DFT results

FeAl6 [Cmcm], neutral Fe vacancy, supercell size: 28 atoms by WC -> near-Fermi-level density of states (DOS, window half-width ≈ 0.4 eV) 0.412 states/eV per atom